Q: What does TASK give for N-vacancy defect near the interface between Si₃N₄ and GaN(11̄00) (3.5 Å deep in the a-Si₃N₄ layer measured from interface 2, bonded to 3 Si) (remark: one site in one model; shallow levels aren't counted; the defect moves or rebonds away from this site)?
A: The energetically favoured charge state with EF at the top of the GaN valence band is 1 e and the equilibrium charge state with EF at the conduction band edge of GaN is -1 e.

Q: What does hybrid DFT (HSE06) give for Sb on La's site in hexagonal La2O3 (P-3m1) (net spin 0 μB at charge +2 and 1 μB at charge +1, in a metastable form at charge +2) (remark: one charge is never the lowest (negative U); such values missed their lab check)?
A: The ΔE_rel at q = +2, initial geometry q = +1 is 1.30 eV, the dimensionless Huang–Rhys coupling constant S for the defect relaxing in charge state +2 from its charge +1 geometry is 55, the ħω_eff, charge state q = +2, along the +2/+1 configuration coordinate is 20 meV, the ΔE_rel at q = +1, initial geometry q = +2 is 1.81 eV, the dimensionless Huang–Rhys coupling constant S for the defect relaxing in charge state +1 from its charge +2 geometry is 60 and the ħω_eff, charge state q = +1, along the +2/+1 configuration coordinate is 27 meV.

Task: estimate the r2SCAN on r2SCAN+rVV10 geometries result for the reaction Al-N + HCl → Al-Cl + H-N of one molecule with one Al-N bond in amorphous Al3O3N (at one 1.97 Å bond picked as typical, with the attacked Al bonded to 3 O and 2 N, and the leaving N to 4 Al at angles of 88°, 98° and 124° to the bond) (remark: the same calculation in r2SCAN+rVV10 missed its lab check on reaction energies; a learned potential made the glass; other bonds change too; the search is unsure in glasses with a metal; the molecule falls apart with no barrier).
Answer: ΔrE relative to the infinitely separated molecule and glass, negative if exoergic 2.35 eV

Q: What does DFT (r2SCAN) give for S trapped at a vacancy in Al (Fm-3m) (S next to 9 Al, including the vacancy's formation, S taken from S2 gas) (remark: not checked against measurements)?
A: The dissolution energy neglecting zero-point vibrations is 0.20 eV and the ZPE-corrected solution energy is 0.21 eV.